First-principles data

Q: What does rev-vdW-DF2 give for Ti in place of one Ru atom in the top plane of the Ru(10-11) surface (remark: this method missed its lab check on pure metals)?
A: The E$_{sub}$ (Ti replacing Ru, solid Ti and Ru as references) is -1.49 eV and the E$_{segr}$ from a like site at 4.4 Å depth to this site (negative if exothermic) is -0.40 eV.

Task: estimate the rev-vdW-DF2 result for Rh substituted for one Ta atom 0.6 Å beneath the N-terminated (10$\bar{1}$1) surface of ε-TaN (remark: this method missed its lab check on pure metals).
Answer: E$_{sub}$ (Rh replacing Ta, solid Rh and Ta as references) 1.67 eV

Q: What does r2SCAN+rVV10 on rescaled rev-vdW-DF2 geometries give for Br substituting for one Si atom at a depth of 4.6 Å in Si/Ti-terminated C54-TiSi$_2$(131) (indexed with a < b < c) (remark: the same calculation in rev-vdW-DF2 missed its lab check on pure metals)?
A: The E$_{sub}$ (Br from HBr(g) − ½H$_2$(g), Si to Si(s)) is 1.88 eV.

Task: estimate the PBEsol on r2SCAN geometries result for substitutional Be on the Ta site in amorphous Ta$_{50}$Si$_{20}$N$_{30}$ (site-averaged) (remark: not checked against measurements; a learned potential made the glass).
Answer: ΔE$_{sub}$, reference: bulk Be, bulk Ta 1.29 eV